Calculated properties

We ran DFT-PBEsol on ordered InSn0.25Ge0.75Bi (Cm) (remark: doubtful: the cell and its end members may not have kept one structure) and found that its energy of mixing from InSnBi and InGeBi in the I4mm structure is 5.184 meV/atom.